First-principles data

alpha-GeTe [R3m], Bi on Te's site | r2SCAN+rVV10 | Bader charge of the Bi atom (defect charge -1): -0.12 e
CuAu-I GaAlAs2, substitutional bismuth impurity at the arsenic site, ordered phase of the alloy | r2SCAN | Bader charge of the Bi atom (defect charge 0): -1.08 e
wurtzite AlN [P63mc], Bi on Al's site | r2SCAN | Bader charge of the Bi atom (defect charge +2): 1.95 e | Bader charge of the Bi atom (defect charge +1): 1.66 e | Bader charge of the Bi atom (defect charge 0): 1.45 e | Bader charge of the Bi atom (defect charge -1): 0.91 e | Bader charge of the Bi atom (defect charge -2): 0.34 e
GeSi3 [No. 115], substitutional bismuth impurity at the germanium site, ordered phase of the alloy | r2SCAN (remark: may be far off, from a poor partition) | Bader charge of the Bi atom (defect charge +1): -0.21 e | Bader charge of the Bi atom (defect charge 0): -0.16 e
2H-tungsten disulphide [No. 194], substitutional bismuth impurity at the sulfur site | r2SCAN+rVV10 | Bader charge of the Bi atom (defect charge 0): 0.39 e | Bader charge of the Bi atom (defect charge -1): 0.22 e
GaAl7N8 [No. 8], substitutional bismuth impurity at the gallium site, ordered phase of the alloy | r2SCAN (remark: this charge state isn't settled) | Bader charge of the Bi atom (defect charge -2): 0.35 e
anatase (titania), substitutional bismuth impurity at the titanium site | r2SCAN | Bader charge of the Bi atom (defect charge +1): 2.75 e | Bader charge of the Bi atom (defect charge -1): 2.12 e
beta-MoSi2 [P6222], Bi on Si's site | r2SCAN (remark: may be far off, from a poor partition) | Bader charge of the Bi atom (defect charge +1): 0.01 e
zinc-blende indium(III) phosphide [No. 216], substitutional bismuth impurity at the phosphorus site | r2SCAN+rVV10 | Bader charge of the Bi atom (defect charge 0): -0.55 e
PZT 50/50 (Pb2ZrTiO6) [No. 160], substitutional bismuth impurity at the lead site, Wyckoff 3a site, 9-fold coordinated by O, mean neighbour distance 2.77 Å | r2SCAN (remark: this charge state isn't settled) | Bader charge of the Bi atom (defect charge +3): 1.98 e | Bader charge of the Bi atom (defect charge +1): 1.94 e | Bader charge of the Bi atom (defect charge -1): 0.95 e